Computed values

AlGa3P4 (I-42m, tetragonal); r2SCAN; position of the strongest infrared absorption band: 429 cm⁻¹; IR intensity of the most intense mode: 980 km/mol; total integrated IR intensity: 2906 km/mol; largest ωLO among the polar modes: 463 cm⁻¹
Ca2IrMgO6 (P21/c, monoclinic); r2SCAN and HSE06; position of the strongest infrared absorption band: 617 cm⁻¹; IR intensity of the most intense mode: 1368 km/mol; total integrated IR intensity: 9968 km/mol; largest ωLO among the polar modes: 762 cm⁻¹
BBr2O3RbZn2 (R32, rhombohedral); r2SCAN; position of the strongest infrared absorption band: 1257 cm⁻¹; IR intensity of the most intense mode: 2830 km/mol; total integrated IR intensity: 4143 km/mol; largest ωLO among the polar modes: 1310 cm⁻¹
BiLaO3 (C2/c, monoclinic); r2SCAN; position of the strongest infrared absorption band: 367 cm⁻¹; IR intensity of the most intense mode: 611 km/mol; total integrated IR intensity: 4138 km/mol; largest ωLO among the polar modes: 602 cm⁻¹
Br3Cs (Pnma, orthorhombic); r2SCAN+rVV10 and r2SCAN; position of the strongest infrared absorption band: 210 cm⁻¹; IR intensity of the most intense mode: 90.1 km/mol; total integrated IR intensity: 314 km/mol; largest ωLO among the polar modes: 230 cm⁻¹
InAsSe (Pnma); r2SCAN+rVV10 and r2SCAN; position of the strongest infrared absorption band: 177 cm⁻¹; IR intensity of the most intense mode: 157 km/mol; total integrated IR intensity: 408 km/mol; largest ωLO among the polar modes: 245 cm⁻¹
euclase (AlBeHO5Si); r2SCAN; position of the strongest infrared absorption band: 914 cm⁻¹; IR intensity of the most intense mode: 771 km/mol; total integrated IR intensity: 6874 km/mol; largest ωLO among the polar modes: 3735 cm⁻¹
SSe2Zr (P21/m, monoclinic); r2SCAN+rVV10 and r2SCAN; position of the strongest infrared absorption band: 238 cm⁻¹; IR intensity of the most intense mode: 504 km/mol; total integrated IR intensity: 972 km/mol; largest ωLO among the polar modes: 356 cm⁻¹
ClNbO8Pb2Se2 (P21, monoclinic); r2SCAN; position of the strongest infrared absorption band: 561 cm⁻¹; IR intensity of the most intense mode: 1716 km/mol; total integrated IR intensity: 12737 km/mol; largest ωLO among the polar modes: 922 cm⁻¹
I3Rb (Pnma, orthorhombic); r2SCAN+rVV10 and r2SCAN; position of the strongest infrared absorption band: 155 cm⁻¹; IR intensity of the most intense mode: 52.3 km/mol; total integrated IR intensity: 244 km/mol; largest ωLO among the polar modes: 165 cm⁻¹
AgLa3Se7Si (P63, hexagonal); r2SCAN; position of the strongest infrared absorption band: 392 cm⁻¹; IR intensity of the most intense mode: 640 km/mol; total integrated IR intensity: 3368 km/mol; largest ωLO among the polar modes: 447 cm⁻¹
F6GeSr (R-3, rhombohedral); r2SCAN; position of the strongest infrared absorption band: 584 cm⁻¹; IR intensity of the most intense mode: 667 km/mol; total integrated IR intensity: 1811 km/mol; largest ωLO among the polar modes: 669 cm⁻¹
LuO4W (P2/c, monoclinic); r2SCAN+U and HSE06; position of the strongest infrared absorption band: 666 cm⁻¹; IR intensity of the most intense mode: 1238 km/mol; total integrated IR intensity: 5811 km/mol; largest ωLO among the polar modes: 828 cm⁻¹
LiMgPdSn-type AlCoFeTi; r2SCAN; position of the strongest infrared absorption band: 298 cm⁻¹; IR intensity of the most intense mode: 2631 km/mol; total integrated IR intensity: 4524 km/mol; largest ωLO among the polar modes: 388 cm⁻¹
Cl2F16O8Pb9 (R-3, rhombohedral); r2SCAN+rVV10 and r2SCAN; position of the strongest infrared absorption band: 1098 cm⁻¹; IR intensity of the most intense mode: 2926 km/mol; total integrated IR intensity: 13671 km/mol; largest ωLO among the polar modes: 1140 cm⁻¹
AlH3 (Cmcm, orthorhombic); r2SCAN; position of the strongest infrared absorption band: 1768 cm⁻¹; IR intensity of the most intense mode: 1606 km/mol; total integrated IR intensity: 8831 km/mol; largest ωLO among the polar modes: 1994 cm⁻¹
In2S3 (Cmc21, orthorhombic); r2SCAN+rVV10 and r2SCAN; position of the strongest infrared absorption band: 236 cm⁻¹; IR intensity of the most intense mode: 377 km/mol; total integrated IR intensity: 1805 km/mol; largest ωLO among the polar modes: 381 cm⁻¹
HfMgO6Sc2 (R3, rhombohedral); r2SCAN; position of the strongest infrared absorption band: 422 cm⁻¹; IR intensity of the most intense mode: 2124 km/mol; total integrated IR intensity: 10144 km/mol; largest ωLO among the polar modes: 726 cm⁻¹
Ag2BaHfS4 (I222, orthorhombic); r2SCAN+rVV10 and r2SCAN; position of the strongest infrared absorption band: 340 cm⁻¹; IR intensity of the most intense mode: 424 km/mol; total integrated IR intensity: 2219 km/mol; largest ωLO among the polar modes: 377 cm⁻¹
BaMnO6Te (P312, trigonal); r2SCAN+U and HSE06; position of the strongest infrared absorption band: 471 cm⁻¹; IR intensity of the most intense mode: 2855 km/mol; total integrated IR intensity: 6190 km/mol; largest ωLO among the polar modes: 716 cm⁻¹
InTe (P63/mmc, hexagonal); r2SCAN+rVV10 and r2SCAN; position of the strongest infrared absorption band: 144 cm⁻¹; IR intensity of the most intense mode: 170 km/mol; total integrated IR intensity: 187 km/mol; largest ωLO among the polar modes: 167 cm⁻¹
F7FeNa2Ni (Imma, orthorhombic); r2SCAN+U and HSE06; position of the strongest infrared absorption band: 507 cm⁻¹; IR intensity of the most intense mode: 509 km/mol; total integrated IR intensity: 2619 km/mol; largest ωLO among the polar modes: 611 cm⁻¹
Rb2Co3S4 (Ibam); r2SCAN and HSE06; position of the strongest infrared absorption band: 308 cm⁻¹; IR intensity of the most intense mode: 593 km/mol; total integrated IR intensity: 1947 km/mol; largest ωLO among the polar modes: 356 cm⁻¹
Cl18K2MnNb6 (R-3, rhombohedral); r2SCAN+U and HSE06; position of the strongest infrared absorption band: 336 cm⁻¹; IR intensity of the most intense mode: 790 km/mol; total integrated IR intensity: 4213 km/mol; largest ωLO among the polar modes: 350 cm⁻¹
CdCl2-type NiO2; r2SCAN+U+rVV10 and r2SCAN+U; position of the strongest infrared absorption band: 602 cm⁻¹; IR intensity of the most intense mode: 1776 km/mol; total integrated IR intensity: 1791 km/mol; largest ωLO among the polar modes: 699 cm⁻¹
Cu2O3Sr (Cmmm, orthorhombic); PBEsol+U; position of the strongest infrared absorption band: 506 cm⁻¹; IR intensity of the most intense mode: 1192 km/mol; total integrated IR intensity: 3243 km/mol; largest ωLO among the polar modes: 655 cm⁻¹
half-Heusler BiDyNi; r2SCAN; position of the strongest infrared absorption band: 166 cm⁻¹; IR intensity of the most intense mode: 292 km/mol; total integrated IR intensity: 304 km/mol; largest ωLO among the polar modes: 177 cm⁻¹
pyrochlore Lu2Ti2O7 (Fd-3m); r2SCAN; position of the strongest infrared absorption band: 375 cm⁻¹; IR intensity of the most intense mode: 5356 km/mol; total integrated IR intensity: 18839 km/mol; largest ωLO among the polar modes: 729 cm⁻¹
O4Rb2Ru (Pnma, orthorhombic); r2SCAN and HSE06; position of the strongest infrared absorption band: 791 cm⁻¹; IR intensity of the most intense mode: 607 km/mol; total integrated IR intensity: 2354 km/mol; largest ωLO among the polar modes: 859 cm⁻¹
MgZn3O4 (Cm); r2SCAN; position of the strongest infrared absorption band: 405 cm⁻¹; IR intensity of the most intense mode: 1020 km/mol; total integrated IR intensity: 4015 km/mol; largest ωLO among the polar modes: 632 cm⁻¹
Mn2O5P (Pnma, orthorhombic); r2SCAN+U and HSE06; position of the strongest infrared absorption band: 943 cm⁻¹; IR intensity of the most intense mode: 988 km/mol; total integrated IR intensity: 6443 km/mol; largest ωLO among the polar modes: 1208 cm⁻¹
BaN2Si (Cmce, orthorhombic); r2SCAN; position of the strongest infrared absorption band: 961 cm⁻¹; IR intensity of the most intense mode: 1064 km/mol; total integrated IR intensity: 4621 km/mol; largest ωLO among the polar modes: 1065 cm⁻¹